DFT results

| formula | symmetry | system | method | result |
|---|---|---|---|---|
| tetragonal MgMnRu4Ga2 | P4/mmm, no. 123 | P4/mmm chemical order, 67% hetero-pairs | DFT-PBEsol | density of states within about 0.4 eV of the Fermi energy 0.850 states/eV per atom; spin polarization near the Fermi level 12.88 %; maximum local spin moment 2.504 μB; energy measured from that of the P4/mmm ordering with an unlike-pair fraction of 100% 9.551 meV per atom |
| orthorhombic V6Cr5Al | Immm, no. 71 | - | DFT-r2SCAN | density of states within about 0.4 eV of the Fermi energy 0.890 states/eV per atom |